- unsupported 5-cation-layer (111) slab cleaved from ferroelectric o-HfO2 (Pca21), P ∥ c, 2 H2O(ads) per face, 45 Å² cell: r2SCAN+rVV10 (remark: not checked against measurements; includes the effect of the field from its faces' net charge) excess stress per surface in the direction of the 7.11 Å cell edge (positive values tensile) 0.56 N/m, surface excess stress per side of the slab, at right angles to the 7.11 Å cell axis (negative if compressive) 0.40 N/m, per-face excess shear stress magnitude along the 7.11 Å cell vector 0.54 N/m